Calculations on diffusion of the pair of substitutional Cu and a vacancy on Si sites along the Σ11 (113)[1-10] symmetric tilt grain boundary in fluorite CoSi2 with DFT-r2SCAN (remark: not checked against measurements; a path might leave an antisite behind; a lower path may exist) yield an activation energy for migration along [1-10] of 2.08 eV, an excess migration barrier over bulk for the easiest direction of 0.27 eV and a migration barrier in the easiest direction minus the bulk's, plus the segregation energy of -2.75 eV.
With DFT-r2SCAN, we obtain for an O atom (bonded to 1 Ga and 2 Zn; 2.88 Å from the defect) at an O vacancy holding one H (charge -1; as H on metal; the missing O was bonded to 3 Ga; nearest metals Ga at 1.5 Å, Ga at 1.9 Å, Ga at 2.0 Å, Zn at 2.5 Å and Zn at 3.4 Å) in Ga-Zn-O in the amorphous phase (Ga:Zn at. ratio 1:2) (remark: such values missed their lab check; a learned potential made the glass; it may ionize in a larger cell; metals trap two of the electrons, and in HSE06 such forms are almost never as stable as charge +1) a ¹⁷O quadrupolar coupling constant C_Q of 3.90 MHz and an electric-field-gradient (EFG) asymmetry η of 0.81.
With RPBE-D3//r2SCAN+rVV10, we obtain for trisilylamine adsorbed on fluorinated bixbyite In2O3(111), with 3.4 bridging F per nm² (coverage 0.56 per nm², intact) (remark: not checked against measurements; at best metastable, as a reacted form is lower in r2SCAN+rVV10; a bond of the surface opens) an adsorption energy E_ads (negative = exothermic) of -0.60 eV.
With ωB97M-V/C-PCM//B3LYP-D4, we obtain for the aqueous oxidation of the Si-H bond of Si(SiH3)2(OH)-H (a cluster model of silicon) by ClO⁻ (3 further explicit waters, etchant at 1 mol/L, multistep oxidation) (remark: this method missed its lab check; only the oxidant's O transfer was searched, and its Cl transfer may be much faster) an overall free-energy barrier ΔG‡ (25 °C, largest climb from the reactants or any earlier minimum) of 65.9 kJ mol⁻¹ and a log10 of the Eyring rate constant per bond (s⁻¹) at 25 °C and 1 M etchant of 1.2.
With harmonic transition-state theory on rev-vdW-DF2, we obtain for the reaction Ni(CH2CHCH2)(Cp)* → Ni(CH2CHCH2)* + (Cp)* on Si-terminated NiSi2(111) precovered with 5.2 CH3 per nm² (slab cell with a surface area of 1.15 nm²) (remark: this method missed its lab check on clean surfaces' barriers; DFT didn't follow the whole path; may be too fast, as any rise to the separated fragments isn't counted) a log10(k1/s⁻¹), forward step, T = 200 °C of 6.6, a log10(k1/s⁻¹), forward step, T = 300 °C of 7.9, a log10(k1/s⁻¹), forward step, T = 400 °C of 8.9 and a common logarithm of the reaction probability per surface collision from the gas phase at 300 °C, layer blocking not included of -5.4.
With DFT-r2SCAN, we obtain for an O atom (neighbours Zn at 1.94 Å (which has 4 O), Zn at 1.95 Å (4 O), In at 2.15 Å (4 O), In at 2.46 Å (6 O); 2.62 Å from the defect) at an O vacancy holding one H (charge -1; as H on metal; the missing O was bonded to 1 In, 1 Ga and 1 Zn; nearest metals Zn at 1.9 Å, Ga at 1.9 Å, In at 2.2 Å, Ga at 3.2 Å and In at 3.7 Å) in a-In–Ga–Zn–O with cation ratio In:Ga:Zn = 3:2:1 (remark: not checked against measurements; a learned potential made the glass; metals trap two of the electrons, and in HSE06 such forms are almost never as stable as charge +1; without the cell's charged background, about 0.2 eV higher per unit of positive charge; with the core hole its sign may differ) a ΔEB(O 1s, initial state) with respect to the pristine-film O average of -0.71 eV and an initial-state O 1s core-level binding energy shift relative to the same atom in the defect-free structure of -0.61 eV.
With r2SCAN ΔSCF on HSE06 geometries, we obtain for an Al atom (bonded to 4 O at 1.76 to 1.84 Å; 3.2 Å from the defect's centre; 4.8 Å into the amorphous Al2O3 from the interface at the Ga face (0001) of GaN) at interstitial H (charge +1; 2.6 Å into the amorphous Al2O3 from the interface at the Ga face (0001) of GaN) in a stack of Al2O3/GaN(0001) (remark: atoms' shifts narrowly missed their lab check; one small model of the interface; the glass has partly ordered; the frozen core made Al's shifts 12% off in test molecules) an EB(Al 2p, with defect) − EB(Al 2p, same atom without defect) of 0.31 eV.
Calculations on interfacial Co replacing Si in the CSL-matched interface of Ti(0001) with B20 CoSi(001) (one antisite atom per 1.15 nm², matched at 6:15 surface cells, rotated by 0°, Ti strained by 3.4% and -0.5%) with DFT-PBEsol (remark: the same calculation in r2SCAN missed its lab check; an idealized interface, with no sites tried inside the Ti; the partner has distorted; a lower structure may exist; the interface was relaxed in a higher electronic state; the conductor would break within itself first) yield a Rice-Wang change in the work of separation per antisite atom, antisite on the Ti fracture surface (negative if embrittling) of 0.67 eV.
With RPBE + transition-state theory with a kT/h prefactor, we obtain for a trivalent silicon defect bonded to three oxygen atoms near the SiO2/Si(001) interface in model 3 (3.6 Å into the amorphous SiO2 from interface 2, total charge 0, reaction: Si-H + NH3 → Si-NH2 + H2) (remark: one path at one site in one model; the products have a lower arrangement; not checked against measurements) a log10 of the reverse-reaction rate per second with zero-point vibrational energy correction, 125 °C of -6.4 and a log10 of the reverse-reaction rate per second with zero-point vibrational energy correction, 400 °C of 1.7.
Calculations on amorphous Si3N4 with one added Mn atom (defect charge +2, EF at mid-gap, mean over cells (lowest-energy site in each)) with PBEsol on r2SCAN geometries (remark: not checked against measurements; a learned potential made the glass; the guest binds to a flaw of the glass in some cells; the glass settled further in some cells) yield a solution energy relative to bulk Mn of 1.42 eV and an incorporation energy relative to an isolated Mn atom of -3.13 eV.
With HSE06 on r2SCAN geometries, we obtain for an In atom (bonded to 5 O and 1 H; to 6 O without the defect; 2.02 Å from the defect) at an O vacancy holding two H (charge +2; as one H on metal and a hydroxyl; the missing O was bonded to 2 In and 2 Zn; nearest metals Zn at 1.9 Å, In at 2.2 Å, In at 2.5 Å, Zn at 2.6 Å and Ga at 3.3 Å) in a-In–Ga–Zn–O with cation ratio In:Ga:Zn = 1:1:2 (remark: such values missed their lab check, which had only other elements; a learned potential made the glass) a quadrupole coupling constant C_Q of ¹¹⁵In of 238 MHz.
Calculations on gaseous BMe(PH3) (name: methyl(phosphine)boron) with G0W0@ωB97X-D3(BJ)//ωB97X-D3(BJ) (remark: not checked against measurements; a ground state's spin is unsure) yield a binding energy of occupied level 1, counted from the highest, with levels of like energy grouped of 6.8 eV, a binding energy of occupied level 2, counted from the highest, with levels of like energy grouped of 7.4 eV, a binding energy of occupied level 3, counted from the highest, with levels of like energy grouped of 11.9 eV, a binding energy of occupied level 4, counted from the highest, with levels of like energy grouped of 12.3 eV, a binding energy of occupied level 5, counted from the highest, with levels of like energy grouped of 13.6 eV and a binding energy of occupied level 6, counted from the highest, with levels of like energy grouped of 13.9 eV.
Calculations on the reaction O-H* + TiCl4 → O-TiCl3* + HCl (first ligand exchange) on hydroxylated hexagonal La2O3(0001) (10.0 OH nm⁻²) (in-plane supercell area 1.20 nm²) with ωB97M-V//r2SCAN+rVV10 (remark: r2SCAN+rVV10 missed its lab check on barriers; the products lie above the transition state; the saddle covers only part of the step) yield a transition state energy with respect to the isolated reactants of -2.77 eV.
With DD-PBE0 on HSE06 geometries, we obtain for interstitial Ti in diamond-cubic Ge (Fd-3m) (at the measured lattice, charge +2, spin 1, about C3v symmetry, nucleus: Ge with 4 Ge at 2.44 to 2.52 Å and 1 Ti at 2.92 Å, 2.92 Å from the atom with the most spin, mean of 3 alike) a net spin within the atom's Voronoi cell of 0.078 electrons.
Calculations on the Li-Mg pair (Li_Ga–Mg_Ga) in wurtzite GaN (P63mc) (charge -1, C1 but nearly Cs symmetry, local vibrational mode: the 3rd highest of 5, mostly of atoms other than the defect's Li, in a phonon gap) with DFT-r2SCAN (remark: its lab check passed, but had no case like this; a nearby empty level may soften the modes too much) yield a harmonic isotope shift for ⁷Li → ⁶Li substitution at the defect Li site of 2.5 cm-1 and a harmonic ¹⁴N → ¹⁵N isotope shift for an N atom 2.17 Å from the defect Li atom of -6.7 cm-1.
With harmonic transition-state theory on r2SCAN+rVV10//rev-vdW-DF2, we obtain for the reaction Ru(cymene)(chd)* → Ru(cymene)* + chd* on Ru(10-15) precovered with 5.9 O per nm² (1.69 nm² cell, chd: 1,3-cyclohexadiene, cymene: p-cymene) (remark: the same calculation in rev-vdW-DF2 missed its lab check on clean surfaces' barriers; the layer rearranges into a higher form than its reference, and a lower one may exist; an adsorbate's ring lies on the surface, and has nearly left its metal; an adsorbed state may be short-lived; it may split as it lands; the barrier may be far too high, as the path may not begin at the reactant's lowest pose; the search may have missed a lower arrangement of the layer; may be too fast, as any rise to the separated fragments isn't counted) a log10(k1/s⁻¹), forward step, T = 200 °C of 5.5, a log10(k1/s⁻¹), forward step, T = 300 °C of 6.9 and a log10(k1/s⁻¹), forward step, T = 400 °C of 7.9.
With DFT-r2SCAN, we obtain for a regular As-As bond near the Al2O3/As-terminated GaAs(001) interface (1.5 Å into the GaAs from interface 2, the lower As-terminated (001) face of GaAs against Al2O3, total charge 0, reaction: As-As + H2O → As-OH + H-As) (remark: one path at one site in one model; may include a change elsewhere in the stack; not checked against measurements) an initial-state energy, EIS, with the lone neutral site and H2O in the gas phase as the energy zero of -1.29 eV and a formation energy of the final state from the neutral site and gas-phase H2O of -0.15 eV.
Calculations on the reaction TaI* → Ta* + I* on Al-terminated Al3Ta(110) precovered with 17.2 Al per nm² (1.4 nm² cell) with rev-vdW-DF2 (remark: this method missed its lab check on clean surfaces' barriers; the barrier may be far too high, as the path may not begin at the reactant's lowest pose; the surface itself rearranges; only an estimate, as no saddle converged; the top lies below the separated reactants or products) yield a TS energy shift, covered minus clean surface, gas-referenced of -0.23 eV.
Calculations on vacancy-assisted Ir migration in ScAl (Pm-3m) (Sc sublattice, paired with V_Sc, rich limits at the elemental references or the onset of spontaneous vacancy formation, other compounds not considered) with optB86b-vdW on r2SCAN geometries (remark: the same calculation in r2SCAN missed its lab check; may not be converged with the cell's size; diffusion in real samples may be far faster) yield a Q with thermal equilibrium vacancies (Sc-rich limit) of 2.23 eV and a Q with thermal equilibrium vacancies (Al-rich limit) of 1.28 eV.
With r2SCAN on HSE06 geometries, we obtain for the Be-vacancy pair (Be_Ga–V_As) in zinc-blende GaAs (charge +1, spin 1/2, about Cs symmetry, nucleus: As with 4 Ga at 2.45 to 2.47 Å, 2.45 Å from the atom with the most spin) (remark: this charge is never the stable one) a CQ(⁷⁵As) of 20.7 MHz and a net spin within the atom's Voronoi cell of 0.048 electrons.
Calculations on Nb on Hf's site near the interface of amorphous HfO2 on amorphous SiO2 (0.2 Å into the amorphous HfO2 from interface 2, at a site bonded to 7 O, Fermi level at the VBM of amorphous HfO2, against bcc Nb and hcp Hf) with DFT-HSE06 (remark: one site in one model; a hybrid's energy for a metal is a doubtful reference; not checked against measurements) yield an E_f (q = +1) of 0.06 eV and an E_f (q = 0) of 3.18 eV.
Calculations on the conversion of [ReO3(OH)(H2O)] to [ReO3(C3H3O4)(H2O)2] by uptake of one C3H4O4 molecule in water (ligand, in any protonation state: malonate) with r2SCAN-D4/SMD//B3LYP-D4 with no outer waters (remark: not checked against measurements, and ωB97M-V/SMD's mean absolute error on binding constants is 9.3 log units) yield a decimal logarithm of the equilibrium constant K at 25 °C of -2.0.
With ωB97X-D3(BJ), we obtain for gaseous Si(OMe)3(dmae)⁺ (doublet, cation of: (2-dimethylaminoethoxy)trimethoxysilane) a ZPE correction of 7.493 eV.
Calculations on Fe on C's site in 4H-SiC (P63mc) (4H polytype, quasi-cubic (k) C site, charge +1, 1 unpaired electron, Fe relaxed off the site, like an interstitial beside a vacancy) with DFT-PBEsol (remark: from a small supercell, whose images affect the defect strongly) yield a minimum iron–silicon separation within the combined coordination environment of Fe and its starting site of 2.10 Å, a Fe–Si bond-stretching force constant (closest Si atom among the neighbours of Fe and of its original site) of 14.8 eV/Å², a d(Fe–Si) for the 2nd closest Si neighboring Fe or its starting site of 2.11 Å, a Fe–Si bond-stretching force constant k (2nd closest Si among the neighbours of Fe and of its original site) of 13.9 eV/Å², an interatomic distance from Fe to its 3rd nearest Si among the neighbours of Fe and of its original site of 2.11 Å and a Fe–Si stretching force constant for the 3rd nearest Si among the neighbors of Fe and of its initial site of 12.9 eV/Å².